Calculated properties

Task: estimate the PET-OMat-S (machine-learned potential) result for rhombohedral FePSe₃ (space group R3̄) (remark: doubtful: it includes the strain energy of another functional's geometry).
Answer: ΔEf -0.12 eV atom⁻¹

Q: What does rev-vdW-DF2 give for the (100) facet of monoclinic Ru₅Rh₂ (space group C2/m) (slab thickness = 8.8 Å)?
A: The D(E) averaged from about 0.2 eV below to about 0.2 eV above EF is 1.287 states/eV per atom.

Task: estimate the PBE+D3(BJ) result for monoclinic Zn₃GaBN₄ (space group Cc).
Answer: harmonic mean of the directional hole effective masses 0.974 m_0

Task: estimate the DFT-PBEsol result for tetragonal Ru₅Cu₂Al₇ (space group P4/mmm).
Answer: D(E) averaged from about 0.4 eV below to about 0.4 eV above EF 0.484 states/eV per atom

Q: What does DFT-PBE give for TiMo (space group Cmmm)?
A: The D(E) averaged from about 0.2 eV below to about 0.2 eV above EF is 1.089 states/eV per atom and the Fermi velocity averaged over the Fermi surface is 4.801 10⁵ m/s.

Task: estimate the DFT (LDA) result for the (112̄0) facet of rhombohedral IrCo (space group R3̄m) (slab thickness = 6.5 Å).
Answer: mean NN distance 2.459 angstrom, separation of the film's two opposite outermost atomic planes 5.060 angstrom and smallest interatomic separation 2.416 angstrom

Task: estimate the DFT (LDA) result for the (110) facet of tetragonal FePt₂Hg (space group P4/mmm) (slab thickness = 4.1 Å) (remark: doubtful: it includes the strain energy of another functional's geometry).
Answer: E_surf 2.28 J/m^2

Task: estimate the DFT-PBE result for a (10-10) film of InSc2N3 (about 11 Å thick ({211} on the underlying cubic axes), with P for the outermost N).
Answer: workfunction 4.08 eV

Q: What does DFT-PBEsol give for monoclinic SnPbGe₂Si₁₆ (space group Pm) (remark: doubtful: it includes the strain energy of another functional's geometry)?
A: The excess enthalpy over a mechanical mixture of R3m SnGeSi₈ and R3m PbGeSi₈ is 0.254 meV per atom.

Task: estimate the DFT-PBEsol result for rhombohedral MgAl (space group R3̄m).
Answer: D(E) averaged from about 0.4 eV below to about 0.4 eV above EF 0.437 states/eV per atom

Q: What does DFT-HSE06 give for monoclinic In₂Al₂AsSb₃ (space group Pm)?
A: The calculated widest DOS gap near the Fermi level EF is 0.960 eV and the calculated HOMO-LUMO energy gap ΔEHL is 0.960 eV.

Q: What does rev-vdW-DF2 give for an atomically thin sheet of monoclinic Ta₂PdS₆ (space group C2/m) (layer count 1)?
A: The D(E) averaged from about 0.2 eV below to about 0.2 eV above EF is 0.158 states/eV per atom.

Q: What does DFT-PBEsol give for the point defect Ta_{Hf} (site 2 of 3) in trigonal Hf₅TiN₆ (space group P3̄m1) (1 out of 20)?
A: The D(E) averaged from about 0.4 eV below to about 0.4 eV above EF is 0.329 states/eV per atom.

Task: estimate the DFT-PBEsol result for the (010) facet of monoclinic TiMo₂ (space group P2₁/m) (slab thickness = 6.6 Å).
Answer: D(E) averaged from about 0.2 eV below to about 0.2 eV above EF 1.089 states/eV per atom

Q: What does DFT-PBEsol give for the (100) facet of tetragonal ThPd₂Si₂ (space group I4/mmm) (slab thickness = 4.2 Å)?
A: The workfunction is 4.31 eV.

Task: estimate the PBE+D3 result for the point defect Se_{As} (next to 1 Be and 3 Ge) in rhombohedral BeGeAs₂ (space group R3m) (1 out of 14).
Answer: D(E) averaged from about 0.4 eV below to about 0.4 eV above EF 0.120 states/eV per atom